DFT results

Formula	Space group	System	Method	Remark	Result
cubic Y2O3	-	Gd_Y, at the 24d position, 6 × O at ⟨d⟩ = 2.28 Å, dopant-favourable limit of the growth conditions (Δμ_Gd = -7.73 eV, Δμ_Y = -8.04 eV, zero = pure element)	r²SCAN with HSE06 band edges	the guest's 4f shell is frozen; not checked against measurements	formation energy at the VBM for charge state 0 0.02 eV; formation energy for EF in the middle of the band gap 0.02 eV
gaseous BBr3⁻	-	doublet, anion of: boron tribromide	ωB97X-D3(BJ)	-	q_Hirshfeld(B) -0.16 e; Hirshfeld charge per Br atom -0.28 e; net Hirshfeld spin population at the B site 0.66; Hirshfeld spin on each Br 0.11
amorphous In-Ga-Zn oxide (In:Ga:Zn = 4:2:3)	-	In atom (bonded to 6 O; 3.94 Å from the defect) at an O vacancy holding one H (charge -1; as H on metal; the missing O was bonded to 3 In and 1 Zn; nearest metals In at 1.9 Å, In at 2.2 Å, In at 2.2 Å, In at 2.4 Å and Zn at 2.9 Å)	r2SCAN meta-GGA	not checked against measurements; a learned potential made the glass; it may ionize in a larger cell; metals trap two of the electrons, and in HSE06 such forms are almost never as stable as charge +1; without the cell's charged background, about 0.2 eV higher per unit of positive charge; with the core hole its sign may differ	In 1s binding energy shift in the initial-state approximation, relative to the In mean in the pristine film -0.13 eV; defect-induced initial-state shift in the In 1s binding energy of the same atom 0.09 eV
gas-phase reaction Al(CH3CH(CH2)CH3)2(N(CH3)2) → Al(CH3CH(CH2)CH2)(CH3CH(CH2)CH3) + HN(CH3)2	-	-	CCSD(T)//PBE0-D3(BJ)	the same calculation in ωB97M-V missed its lab check on main-group barriers; the saddle lies below the separated products	enthalpy of activation at 298 K for a single step 169.0 kJ mol⁻¹
zircon-type ZrSiO4	-	V_Si, charge -3, spin 1/2, about Cs symmetry, nucleus: Zr with 8 O at 1.91 to 2.37 Å, 4.52 Å from the atom with the most spin	r²SCAN on HSE06 geometries	this charge is never the stable one; the sign means little, as η is near 1	quadrupolar coupling constant of ⁹¹Zr -43.3 MHz
gas-phase reaction SiI3OCH3 → SiIOCH3 + I2	-	-	CCSD(T)//PBE0-D3(BJ)	the same calculation in ωB97M-V missed its lab check on main-group barriers	enthalpy of activation at 298 K for a single step 305.8 kJ mol⁻¹
amorphous indium zinc oxide with an atomic In:Zn ratio of 1:2	-	In atom (bonded to 4 O and 1 H; to 5 O without the defect; 1.87 Å from the defect) at an O vacancy holding two H (charge +2; as one H on metal and a hydroxyl; the missing O was bonded to 2 In and 2 Zn; nearest metals Zn at 2.0 Å, In at 2.1 Å, In at 2.6 Å, Zn at 3.0 Å and Zn at 3.0 Å)	HSE06 on r²SCAN geometries	such values missed their lab check, which had only other elements; a learned potential made the glass	¹¹⁵In C_Q -194 MHz
elementary step cyclo[C(CH3)(SiCl)CHCHCHCH]* → C5H4Me* + SiCl* on the silicon-terminated PtSi(011) surface (cell with b < a < c)	-	-	optB88-vdW//rev-vdW-DF2	not checked against measurements; the surface itself rearranges	surface reaction energy ΔE, each adsorbate in its own cell 0.12 eV
Si substituting for Co at the coincidence interface of B20 CoSi(001) with Ti(0001)	-	one antisite atom in 1.15 nm², cells matched 6:15 at the surfaces, in-plane twist 0°, Ti strains 3.4% and -0.5%	GGA-PBEsol	the same calculation in r2SCAN missed its lab check; an idealized interface, with no sites tried inside the Ti; the partner has distorted; a lower, rearranged form isn't counted; the interface was relaxed in a higher electronic state; the conductor would break within itself first	change in work of separation per antisite atom from the Rice–Wang model, antisite on the CoSi fracture surface, negative for embrittlement -0.51 eV
gas-phase electron-impact dissociative ionization CF3OCHF2 + e⁻ → CHF2⁺ + CF3O + 2e⁻	-	parent molecule: difluoromethyl trifluoromethyl ether	B2GP-PLYP-D3(BJ)//ωB97X-D3(BJ)	this method's mean absolute error is over its lab check's limit	reaction threshold energy from thermochemistry at 0 K 13.12 eV
ZrO2	Pca2_1	Nb_Zr	r²SCAN with HSE06 band edges	this method missed its lab check	most positive stable charge state 1 e; lowest stable net charge -1 e
gaseous ZrF4	-	name: zirconium tetrafluoride	binary-encounter-Bethe (BEB) theory on Hartree-Fock orbitals with an ωB97M-V threshold	not checked against measurements; Hartree-Fock's electronic state may differ from DFT's	maximum total electron-impact ionization cross section 7.57 Å²; electron energy at the ionization cross section maximum 118 eV
aqueous conversion of [LaF3(OH)(H2O)3]⁻ (distorted capped trigonal prismatic, singlet) to [LaF3(OH)]⁻ (tetrahedral, singlet)	-	water in the balanced reaction taken as liquid	LC-ωPBE-D3(BJ)/SMD//B3LYP-D4 with no outer waters	not checked against measurements	Gibbs energy change under standard-state conditions at 25 °C -27.9 kJ mol⁻¹
low-density a-InGaZnO4 (ρ = 5.53 g/cm³)	-	O atom (bonded to 1 In, 1 Ga and 2 Zn; 3.22 Å from the defect) at interstitial H (charge +1; as a hydroxyl; nearest metals Ga at 2.3 Å, In at 2.8 Å, In at 2.9 Å, In at 3.2 Å and In at 3.3 Å)	LAK on r²SCAN geometries	such values missed their lab check; a learned potential made the glass	¹⁷O QCC (C_Q) 1.68 MHz
anatase TiO2	-	Sn_Ti, charge +1, spin 1/2, about C2v symmetry, nucleus: O with 2 Ti at 2.13 Å and 1 Sn at 2.19 Å, with the most spin	DD-PBE0 on HSE06 geometries	-	Fermi contact hyperfine coupling a_iso of ¹⁷O -41.5 MHz; ¹⁷O anisotropic HFCC A_aniso (A∥ = A_iso + 2A_aniso) -122 MHz; electric quadrupole interaction constant eQV_zz/h of O-17 -12.5 MHz; integrated spin magnetization in the atom's Voronoi volume 0.827 electrons
polar orthorhombic (Pca21) Hf0.5Zr0.5O2 with Ce on 6.25% of the cation sites	-	(111) film at +3% biaxial strain, one quasi-random Hf15Zr15Ce2O64 cell	r²SCAN+rVV10	-	crystal volume per cation-sublattice site 35.19 Å3; average anion off-centering along the polar direction, relative to the fluorite sites 0.240 Å; mean in-plane stress (tensile positive) 8.8 GPa
gaseous [AlF3]2	-	name: aluminium trifluoride dimer	PBE0-D3(BJ)//ωB97X-D3(BJ)	-	vertical ionization potential 14.04 eV; AIE 13.42 eV
gaseous HfCl3(NSi2H6)	-	name: trichloro(disilylamido)hafnium	ωB97X-D3(BJ)	-	q_Hirshfeld(Hf) 0.66 e; least positive chlorine partial atomic charge (Hirshfeld) -0.19 e; most positive Hirshfeld charge on a single Cl atom -0.16 e; Hirshfeld charge on the disilylamido ligand -0.11 e
clean Co(0001) surface	-	surface Co atom (bonded to H and 9 Co; level with the adsorbate-free surface's top heavy atom; one of 3 alike) beside reacted EtSH (split into C2H5S (on Co) and H (on Co)), adsorbed at a surface density of 1.19 × 10¹⁴ per cm²	r²SCAN ΔSCF on r²SCAN+rVV10 geometries	its lab check passed, but had no case like this; its calibration, in a metal, may not carry over; other products may be lower; about the mean of a spin-split line	Co 2p3/2 BE (vs. EF, one-point calibration to experiment) 778.32 eV
monoclinic HfO2	P2_1/c	nearest-neighbor F_O–F_i pair, q = -1, S = 1/2, 3-fold coordinated O site with a mean Hf–O distance of 2.08 Å, approximate C1 symmetry	r²SCAN on HSE06 geometries	-	total fluorine spin population 0.01 electrons; total hafnium spin population 0.65 electrons; total oxygen spin population 0.34 electrons
otherwise H-saturated Si(001)(2×1) containing SB steps without rebonding	-	reaction Br* + H* → HBr(g) (recombinative desorption) at two neighbouring atoms of a step's edge (Si-Br and Ge-H), in-plane supercell area 4.73 nm²	r²SCAN+rVV10	not checked against measurements; a state with two lone dangling bonds may have a lower, spin-polarized form; its electronic state is in doubt	energy of reaction to the separated products 2.88 eV
an isolated pair of neutral B and Al atoms	-	lowest electronic state found, spin-unrestricted	scalar-relativistic PBE0	unlike r2SCAN's	twice the total spin projection (2S_z) at 0.8 Å 0.00
substitutional V at the W site in freestanding monolayer 2H-WSe2 under 2% biaxial tensile strain	-	-	HSE06 hybrid DFT	a hybrid suits the metal reservoir poorly; a lower bound, as the guest's own compounds aren't counted; not checked against measurements	ΔEf, neutral charge state, W-rich, V supplied by bcc V -0.29 eV; ΔEf, neutral charge state, Se-rich, V supplied by bcc V -2.20 eV
gaseous WOF4	-	-	PBE0-D3(BJ)	-	r(W–F) between the central atom and the ligand 1.843 Å; r(W–O) between the central atom and the ligand 1.666 Å; IAO charge on the central W 2.30 e; Q_Bader(W), central atom 3.28 e